A neutral Si vacancy in SnSiC2 in P3m1 (36-atom cell) was studied in PBEsol, where its average outward movement of the atoms coordinating the defect site equals 0.276 Å and its maximum change in position of a host atom equals 0.380 Å.

Within PBEsol, a neutral tin vacancy defect in Sn3Ge3N8 in R-3m, rhombohedral (28 atoms/cell) is found to have an average outward movement of the atoms coordinating the defect site of 0.102 Å and a maximum change in position of a host atom of 0.149 Å.

A neutral tin vacancy defect in SnSi7 in Pmm2, orthorhombic (32 atoms/cell) was studied in PBE, where its average outward movement of the atoms coordinating the defect site equals -0.354 Å and its maximum change in position of a host atom equals 0.637 Å.

A neutral scandium vacancy defect in ScAgSn in P31m, trigonal (27 atoms/cell) was studied in r2SCAN, where its average outward movement of the atoms coordinating the defect site equals -0.019 Å and its maximum change in position of a host atom equals 0.230 Å.

A neutral oxygen vacancy defect in cubic La2O3 (40 atoms/cell) was studied in r2SCAN, where its average outward movement of the atoms coordinating the defect site equals 0.110 Å and its maximum change in position of a host atom equals 0.175 Å.

A neutral Zr vacancy (site 2 of 2) in Zr2SiGeO8 in I-4 (24-atom cell) was studied in PBEsol, where its average outward movement of the atoms coordinating the defect site equals 0.202 Å and its maximum change in position of a host atom equals 0.474 Å.

Within PBE, a neutral gallium vacancy defect in In2GaSb3 in P3m1, trigonal (24 atoms/cell) is found to have an average outward movement of the atoms coordinating the defect site of -0.308 Å and a maximum change in position of a host atom of 0.813 Å.

Within PBE, a neutral selenium vacancy defect in Zn4SSeTe2 in Amm2, orthorhombic (32 atoms/cell) is found to have an average outward movement of the atoms coordinating the defect site of -0.017 Å and a maximum change in position of a host atom of 0.821 Å.

Neutral mercury on the barium site in BaHgO2 in R-3m, rhombohedral (28 atoms/cell) was studied in PBEsol, where its average outward movement of the atoms coordinating the defect site equals -0.188 Å and its maximum change in position of a host atom equals 0.197 Å.

A neutral S-on-Mo antisite in WMo2VS8 in Imm2 (24-atom cell) was studied in PBE+D3(BJ), where its average outward movement of the atoms coordinating the defect site equals 0.054 Å and its maximum change in position of a host atom equals 0.125 Å.

Neutral aluminum on the gallium site (site 3 of 3) in In4Ga3AlN8 in P3m1, trigonal (48 atoms/cell) was studied in r2SCAN, where its average outward movement of the atoms coordinating the defect site equals -0.057 Å and its maximum change in position of a host atom equals 0.057 Å.

A neutral manganese vacancy defect (site 2 of 2) in MnSb2Se4 in P-1, triclinic (28 atoms/cell) was studied in rVV10 (remark: not the ground state), where its average outward movement of the atoms coordinating the defect site equals 0.013 Å and its maximum change in position of a host atom equals 0.237 Å.